Calculated properties

Q: What does PBEsol on rescaled r²SCAN geometries give for cleavage through a sheet of Cu on Al sites in the (111) plane of Al [Fm-3m] (3.63 Cu per nm² or 1 per 4 primitive cells of the plane, neutral cell, cut between atomic planes 2.30 Å apart) (remark: not checked against measurements)?
A: The relaxed W_sep (total for the two surfaces) is 2.00 J/m².

Task: estimate the DFT (r2SCAN) result for cleavage along a (111) plane decorated with H interstitials in Cu [Fm-3m, no. 225] (H areal density 9.04 nm⁻², i.e. 1 per 2 in-plane primitive cells, uncharged cell, interlayer spacing 2.06 Å at the cut) (remark: not checked against measurements).
Answer: relaxed W_sep (total for the two surfaces) 2.05 J/m²